Within PET-OMAD-S+D3(BJ) (machine-learned potential), Ga2SiSe in I-42d (remark: without LO-TO splitting) is found to have a highest optical phonon frequency at Γ of 416 cm-1.
orthorhombic ordered Ge0.75Si0.25 in Pmma was studied in r²SCAN (remark: without LO-TO splitting), where its highest optical phonon frequency at Γ equals 405 cm-1.
tetragonal Sn5C3Ge2 in I-4m2 was studied in HSE06 (remark: without LO-TO splitting), where its highest optical phonon frequency at Γ equals 556 cm-1.
Within rVV10, HfWS2Te2 in P-6m2 (remark: without LO-TO splitting) is found to have a highest optical phonon frequency at Γ of 357 cm-1.
Sr4Ga6O12Te in I-43m was studied in MACE-MPA-0 (machine-learned potential) (remark: without LO-TO splitting), where its highest optical phonon frequency at Γ equals 745 cm-1.
Within PBEsol, rhombohedral MgSe in R3m (under uniaxial strain of +0.8% in the [1-100] direction) (remark: without LO-TO splitting) is found to have a highest optical phonon frequency at Γ of 306 cm-1.
trigonal ZnSrLiF6 in P312 (biaxial ε_∥ = +0.75%, (0001) plane) was studied in HSE06 (remark: without LO-TO splitting), where its highest optical phonon frequency at Γ equals 446 cm-1.
Within r²SCAN, tetragonal ScBaSiF in P4/nmm (biaxial ε_∥ = +0.75%, (100) plane) (remark: without LO-TO splitting) is found to have a highest optical phonon frequency at Γ of 316 cm-1.
Sc3CoIn2 in P4/mmm (+2.4% biaxial strain in the (110) plane) was studied in PET-OMat-S (machine-learned potential) (remark: without LO-TO splitting), where its highest optical phonon frequency at Γ equals 259 cm-1.
ScTiP2 in R-3m (at 20 GPa) was studied in HSE06 (remark: without LO-TO splitting), where its highest optical phonon frequency at Γ equals 464 cm-1.
Within PBEsol, tetragonal ZnLa2Ca in P4/mmm (+1.6% biaxial (100) strain at constant perpendicular cell length) (remark: without LO-TO splitting) is found to have a highest optical phonon frequency at Γ of 136 cm-1.
cubic IrRbNaKH6 in F-43m was studied in HSE06 (remark: without LO-TO splitting), where its highest optical phonon frequency at Γ equals 2197 cm-1.
Within optB88-vdW, trigonal Bi4Sb2S3 in P-3m1 (remark: without LO-TO splitting) is found to have a highest optical phonon frequency at Γ of 206 cm-1.
Within PBEsol, orthorhombic RuY2Si in Amm2 (remark: without LO-TO splitting) is found to have a highest optical phonon frequency at Γ of 344 cm-1.
Hf2TiRh in P4/mmm (on the lattice of Hf2MnRh) was studied in PBEsol (remark: without LO-TO splitting), where its highest optical phonon frequency at Γ equals 277 cm-1.
Within PBEsol, CsH in R3m (remark: without LO-TO splitting) is found to have a highest optical phonon frequency at Γ of 717 cm-1.
Within PET-OMAD-S (machine-learned potential), monoclinic Ca2N2Cl in C2/c (remark: without LO-TO splitting) is found to have a highest optical phonon frequency at Γ of 1310 cm-1.
rhombohedral AlCl3 in R-3 (under an applied pressure of 1.5 GPa) was studied in r2SCAN+D3(BJ) (remark: without LO-TO splitting), where its highest optical phonon frequency at Γ equals 454 cm-1.
Within r²SCAN, tetragonal K2TeBr4I2 in I4/m (+3% biaxial (001) strain at constant perpendicular cell length) (remark: without LO-TO splitting) is found to have a highest optical phonon frequency at Γ of 173 cm-1.
orthorhombic Ni2Zn3Y in Cmmm was studied in HSE06 (remark: without LO-TO splitting), where its highest optical phonon frequency at Γ equals 264 cm-1.
tetragonal AlPd2Zr2Sb in I-42d was studied in r²SCAN (remark: without LO-TO splitting), where its highest optical phonon frequency at Γ equals 295 cm-1.
Within PET-MAD-S 1.6 (machine-learned potential), SrHgSi in P63/mmc (remark: without LO-TO splitting) is found to have a highest optical phonon frequency at Γ of 252 cm-1.
Within r²SCAN, trigonal GaSiO3 in P-31m (under +1.5% shear between [0001] and [11-20]) (remark: without LO-TO splitting) is found to have a highest optical phonon frequency at Γ of 829 cm-1.
Within r²SCAN, tetragonal CoLaP in I41md (remark: without LO-TO splitting) is found to have a highest optical phonon frequency at Γ of 307 cm-1.
Within PBEsol, rhombohedral RhAlH6 in R-3m (remark: without LO-TO splitting) is found to have a highest optical phonon frequency at Γ of 1962 cm-1.
Within PET-MAD-S 1.6 (machine-learned potential), BaSrGa in F-43m (remark: without LO-TO splitting) is found to have a highest optical phonon frequency at Γ of 102 cm-1.
tetragonal Sn2Au2Ba in I4/mmm (keeping the BaAu2Ga2 lattice) was studied in HSE12s (remark: without LO-TO splitting), where its highest optical phonon frequency at Γ equals 177 cm-1.
Within PET-OMat-S (machine-learned potential), hexagonal ordered Mg0.5Zn1.5Ni in P6/mmm (keeping the MgPd2Zn3 lattice) (remark: without LO-TO splitting) is found to have a highest optical phonon frequency at Γ of 256 cm-1.
Within r²SCAN, tetragonal TaCo2Si3 in P-4m2 (remark: without LO-TO splitting) is found to have a highest optical phonon frequency at Γ of 378 cm-1.
Within HSE06, RbTaF3 in Pm-3m (remark: without LO-TO splitting) is found to have a highest optical phonon frequency at Γ of 431 cm-1.
Within r²SCAN, trigonal Zn3Cd2BeTe6 in P3m1 (remark: without LO-TO splitting) is found to have a highest optical phonon frequency at Γ of 463 cm-1.
orthorhombic VNb3CN2 in Immm was studied in PBEsol (remark: without LO-TO splitting), where its highest optical phonon frequency at Γ equals 760 cm-1.